Simulation summary

monoclinic InSI (space group P21/c, monoclinic) by r²SCAN+rVV10 -> band centre from the valence band top (filled shells, I 5p) -1.25 eV
monoclinic LiTlCdSe3 (space group Cm, monoclinic) by r²SCAN+rVV10 -> band centre from the valence band top (filled shells, Se 4p) -1.71 eV
monoclinic BaThI6 (space group Cc, monoclinic) by r²SCAN+rVV10 -> band centre from the valence band top (filled shells, I 5p) -1.29 eV
monoclinic K2Tl3GaI6 (space group C2/m, monoclinic) by r²SCAN+rVV10 -> band centre from the valence band top (filled shells, Ga 4s) -3.38 eV, electrons per atom (filled shells, Ga 4p) 1.0, electrons per atom (filled shells, I 5p) 5.4, band centre from the valence band top (filled shells, I 5p) -1.70 eV
K2TeBr2Cl4 (space group I4/m) by r²SCAN+rVV10 -> band centre from the valence band top (filled shells, Br 4p) -1.89 eV, electrons per atom (filled shells, Cl 3p) 5.5, band centre from the valence band top (filled shells, Cl 3p) -2.26 eV
monoclinic LaMnInSe3 (space group P21/m, monoclinic) by r²SCAN+rVV10 -> band centre from the valence band top (filled shells, In 5s) -3.28 eV, electrons per atom (filled shells, In 5p) 1.0, electrons per atom (filled shells, Se 4p) 4.7, band centre from the valence band top (filled shells, Se 4p) -2.73 eV
SrGe2As2 (space group P42mc) by r²SCAN+rVV10 -> band centre from the valence band top (filled shells, As 4p) -2.95 eV
rhombohedral Na3Tl3NiBr8 (space group R-3m, rhombohedral) by r²SCAN+U+rVV10 -> band centre from the valence band top (filled shells, Br 4p) -1.90 eV